When the neutral Mn vacancy (VMn) in tetragonal YMn2Al5 (I4/mmm) (32-atom supercell, elemental reference states) is calculated with MACE-MPA-0 (machine-learned potential), the defect formation energy is 0.94 eV.